compound  symmetry  functional  remark  mixing enthalpy with respect to I-4 InGa4As5 and I-4 InGa4P5 [meV atom⁻¹]
ordered In0.2Ga0.8As0.2P0.8  I-4, tetragonal  r²SCAN  doubtful: it includes the strain energy of another functional's geometry  0.601